Computed values

Mg<sub>2</sub>ZrO<sub>4</sub> (space group Fd-3m, no. 227), neutral magnesium-on-zirconium antisite defect (Mg<sub>Zr</sub>), 28-atom cell | LDA | calculated largest E<sub>g</sub> near the Fermi energy: 4.230 eV | calculated E<sub>gap</sub> (HOMO-LUMO): 0.000 eV
In<sub>2</sub>GaNSb<sub>2</sub>(11-20) surface (space group P3m1, no. 156), 4.1 Å film | r2SCAN+D3(BJ)+SOC | calculated min. direct gap: 1.634 eV
Ta<sub>3</sub>NbMn<sub>2</sub>Ru<sub>6</sub> (space group I4mm, no. 107) | AM05 (remark: doubtful: it includes the strain energy of another functional's geometry) | formation energy from the elements: -0.2 eV/atom
Co2Pt2NiAl (space group P4mm) | r2SCAN (remark: doubtful) | density of states N(E) averaged over approximately E<sub>F</sub> ± 0.2 eV: 0.675 states/eV per atom | near-E<sub>F</sub> spin polarization: -31.59 %